Xe (Fm-3m) by LDA -> directionally averaged hole effective mass (harmonic mean) 1.943 m0
C16H11BrO (P21/c) by r2SCAN-L -> theoretical Eg (direct) 2.037 eV